First-principles data

According to transition-state theory on r2SCAN+rVV10, aniline adsorbed on amorphous Si3N4 with 4.3 NH2 and 4.3 NH per nm² (1.16 nm² cell) (remark: not checked against measurements; one patch of a glass that a learned potential made; the reference surface relaxed to a lower form; the slab has a lower form) has an Arrhenius activation energy for molecular desorption (250 °C) of 0.78 eV, a log10 A (s⁻¹), molecular desorption, 250 °C of 17.1, a base-10 logarithm of the rate constant for desorption of the intact molecule in s⁻¹ at 150 °C of 7.8, a base-10 logarithm of the rate constant for desorption of the intact molecule in s⁻¹ at 250 °C of 9.6, a base-10 logarithm of the rate constant for desorption of the intact molecule in s⁻¹ at 350 °C of 10.8 and a base-10 logarithm of the rate constant for desorption of the intact molecule in s⁻¹ at 450 °C of 11.7. According to transition-state theory on r2SCAN+rVV10, tetrakis(dimethylamido)hafnium adsorbed on a full inhibitor layer of chlorotrimethylsilane (bound by SiMe3Cl → SiC3H9* + Cl*; 2.0 per nm²) on bare W(110) surface (1.48 nm² surface unit cell) (remark: not checked against measurements; the inhibitors move aside, over an unknown barrier; with estimated vibrations) has an Arrhenius activation energy for molecular desorption (250 °C) of 0.84 eV, a log10 A (s⁻¹), molecular desorption, 250 °C of 19.1, a base-10 logarithm of the rate constant for desorption of the intact molecule in s⁻¹ at 150 °C of 9.1, a base-10 logarithm of the rate constant for desorption of the intact molecule in s⁻¹ at 250 °C of 11.0 and a base-10 logarithm of the rate constant for desorption of the intact molecule in s⁻¹ at 350 °C of 12.3. According to transition-state theory on optB88-vdW//r2SCAN+rVV10, tricarbonyl(trimethylenemethane)ruthenium adsorbed on amorphous Al2O3 with 7.2 × 10¹⁴ F atoms/cm² (1.11 nm² surface unit cell) (remark: not checked against measurements; one patch of a glass that a learned potential made; the slab has a lower form) has an Arrhenius activation energy for molecular desorption (250 °C) of 1.10 eV, a base-10 logarithm of the rate constant for desorption of the intact molecule in s⁻¹ at 150 °C of 4.6, a base-10 logarithm of the rate constant for desorption of the intact molecule in s⁻¹ at 250 °C of 7.2, a base-10 logarithm of the rate constant for desorption of the intact molecule in s⁻¹ at 350 °C of 8.9 and a base-10 logarithm of the rate constant for desorption of the intact molecule in s⁻¹ at 450 °C of 10.1. At the transition-state theory on r2SCAN+rVV10 level, tetrakis(dimethylamido)hafnium adsorbed on a full inhibitor layer of acetic acid (bound by AcOH + OH* → C2H3O2* + H2O; 3.4 per nm²) on amorphous SiO2 with 4.1 OH per nm² (1.45 nm² cell) (remark: not checked against measurements; one patch of a glass that a learned potential made; the slab has a lower form; with estimated vibrations) shows an Arrhenius activation energy for molecular desorption (250 °C) of 0.97 eV, a log10 A (s⁻¹), molecular desorption, 250 °C of 22.3, a base-10 logarithm of the rate constant for desorption of the intact molecule in s⁻¹ at 150 °C of 10.7 and a base-10 logarithm of the rate constant for desorption of the intact molecule in s⁻¹ at 250 °C of 13.0. At the transition-state theory on r2SCAN+rVV10 level, (tert-butylimido)tris(dimethylamido)tantalum adsorbed on bare Ru(0001) surface (1.01 nm² surface unit cell) (remark: crowded by its periodic images) shows an Arrhenius activation energy for molecular desorption (250 °C) of 4.04 eV, a log10 A (s⁻¹), molecular desorption, 250 °C of 23.7, a base-10 logarithm of the rate constant for desorption of the intact molecule in s⁻¹ at 150 °C of -24.5, a base-10 logarithm of the rate constant for desorption of the intact molecule in s⁻¹ at 250 °C of -15.2, a base-10 logarithm of the rate constant for desorption of the intact molecule in s⁻¹ at 350 °C of -9.0 and a base-10 logarithm of the rate constant for desorption of the intact molecule in s⁻¹ at 450 °C of -4.5. According to transition-state theory on r2SCAN+rVV10, trimethylindium adsorbed on bare Mo(110) surface (1.12 nm² surface unit cell) has an Arrhenius activation energy for molecular desorption (250 °C) of 0.69 eV, a log10 A (s⁻¹), molecular desorption, 250 °C of 17.5, a base-10 logarithm of the rate constant for desorption of the intact molecule in s⁻¹ at 150 °C of 9.3, a base-10 logarithm of the rate constant for desorption of the intact molecule in s⁻¹ at 250 °C of 10.9, a base-10 logarithm of the rate constant for desorption of the intact molecule in s⁻¹ at 350 °C of 11.9 and a base-10 logarithm of the rate constant for desorption of the intact molecule in s⁻¹ at 450 °C of 12.6. According to transition-state theory on rev-vdW-DF2//r2SCAN+rVV10, MoO2Cl2 adsorbed on a full inhibitor layer of butanethiol (bound by BuSH + OH* → C4H9S* + H2O; 3.3 per nm²), less one molecule per cell, on amorphous HfO2 surface with an OH density of 6.7 nm⁻² (1.19 nm² surface unit cell) (remark: not checked against measurements; one patch of a glass that a learned potential made; with estimated vibrations) has an Arrhenius activation energy for molecular desorption (400 °C) of 0.99 eV, a base-10 logarithm of the rate constant for desorption of the intact molecule in s⁻¹ at 250 °C of 8.7, a base-10 logarithm of the rate constant for desorption of the intact molecule in s⁻¹ at 400 °C of 10.9 and a base-10 logarithm of the rate constant for desorption of the intact molecule in s⁻¹ at 550 °C of 12.2.